Computed values

Within rSCAN, Ba2LuO6Ru in Fm-3m (starting from the R-3 structure) (remark: not the ground state) is found to have a net magnetization of 0.30 μ_B/atom.

Within r2SCAN meta-GGA, Nb2Os in P-3m1 (in the unit cell of V2Os) is found to have an average DOS within approximately ±0.2 eV of the Fermi level of 0.480 states/eV per atom and a Fermi velocity averaged over the Fermi surface of 7.945 10⁵ m/s.